When a neutral vacant In site (site 2 of 2) in In2Ga5PAs6 (R3m, no. 160) (42 atoms per supercell) is calculated with MS-PBEl (remark: doubtful: the moment doesn't fit the electron count, so bands are partly filled on this k-mesh), the computed gap between filled and empty levels is 0.000 eV.
We ran DFT (PBEsol) on Ni on the Cu site in CuAlSnSe4 (Imma, no. 74) (substituted fraction x = 1/4) (remark: doubtful: the moment doesn't fit the electron count, so bands are partly filled on this k-mesh) and found that its computed gap between filled and empty levels is 0.000 eV.